Calculated properties

compound	symmetry	case	functional	net spin moment [μ_B/atom]
Ba3NiO4	R-3c	+2.4% strain applied along the [11-20] axis	r2SCAN	0.25